Computed values

With DFT-r2SCAN, we obtain for tetragonal CuAg4Au4 [I4/mmm] a mean atoms-in-molecules (AIM) basin volume for Cu of 12.6 Å³, a mean atoms-in-molecules (AIM) basin volume for Ag of 15.8 Å³ and a mean atoms-in-molecules (AIM) basin volume for Au of 18.9 Å³.
With DFT-r2SCAN, we obtain for monoclinic CsLiPu2F8 [P2/m] an effective mass of holes in the b direction of 12 m_0 and a hole effective mass along the c axis of 27 m_0.
With DFT-r2SCAN, we obtain for trigonal CaAu6Bi2 [P3m1] a ρ × λ (worst axis) of 58.2 ×10⁻¹⁶ Ω m².
With DFT-r2SCAN, we obtain for triclinic Sc3TaMn8 [P1] a formation energy from the elements of -0.07 eV atom⁻¹.
With DFT-r2SCAN, we obtain for hexagonal Nd5Ge3C [P63/mcm] a lightness in the CIE L*a*b* color space of 72, an a* of -1, a color parameter b* of 4 and a chroma (C*_ab) of 4.
With DFT-HSE06, we obtain for hexagonal Y2CuAuO4 [P-6m2] a calculated smallest valence-to-conduction band separation at the same k-point of 3.78 eV, a calculated E_g (with SOC) of 3.52 eV and a calculated smallest direct gap including spin–orbit coupling (SOC) of 3.54 eV.
With DFT-r2SCAN, we obtain for trigonal V10Ge6C [P-31m] a 3d-projected local density of states at the Fermi level per eV per vanadium atom of 1.09, a 4s-projected local density of states at the Fermi level per eV per germanium atom of 0.005, a 4p-projected local density of states at the Fermi level per eV per germanium atom of 0.071 and a 2p-projected local density of states at the Fermi level per eV per carbon atom of 0.032.
With r2SCAN+rVV10, we obtain for monoclinic Ba3AsAt2 [C2/m] a N(E_F) including spin-orbit coupling of 0.48 per eV per atom.